Calculated properties

AsB$_{8}$P$_{6}$Sb (Amm2) / PBEsol+D3(BJ) (remark: doubtful: it includes the strain energy of another functional's geometry) / mixing energy relative to B$_{4}$P$_{3}$As and B$_{4}$P$_{3}$Sb in the I$\bar{4}$2m structure: 6.849 meV atom⁻¹